RPBE//rev-vdW-DF2 run on CHCHCHCC adsorbed on Al-terminated θ-CuAl2(001) (remark: the same calculation in rev-vdW-DF2 missed its lab check) finished: formation energy relative to CH₄(g) and H₂(g) = 7.73 eV
PBEsol ΔSCF on r²SCAN geometries run on cubic GaAs, Si substituting for As paired with O substituting for As, charge 0, atom: Si with 4 Ga at 2.34 to 2.40 Å, part of the defect (remark: such values missed their lab check; one k-point can split like atoms by about 0.3 eV; the frozen core may make Si's shifts 10 to 20% too large; less sure, as charge may have moved towards the hole) finished: Si 2p XPS chemical shift vs. Si on the Ga site (q = +1) = -2.33 eV
RPBE + transition-state theory with r²SCAN vibrations run on Rh₂Si in Pnma, 0.2 at% Si above stoichiometry (remark: the same calculation in r2SCAN missed its lab check on diffusion in compounds; a lower path may exist) finished: activation energy for net-transport (not tracer) diffusion of Rh along the b axis at 300 °C = 1.32 eV, log10 D_Rh (cm²/s) at 100 °C, ∥ b, net transport, not tracer = -21.0, log10 D_Rh (cm²/s) at 300 °C, ∥ b, net transport, not tracer = -14.8, log10 D_Rh (cm²/s) at 400 °C, ∥ b, net transport, not tracer = -13.1
r²SCAN with semicore states run on amorphous multicomponent oxide with In, Ga and Zn cations in a mole ratio of 1:2:1, O atom (bonded to 2 In and 1 Ga at 1.81 to 2.11 Å) (the lower in coupling of 2 such), quenched structure 2, no defects (remark: such values missed their lab check; a learned potential made the glass) finished: nuclear quadrupole coupling constant C_Q of ¹⁷O = 5.03 MHz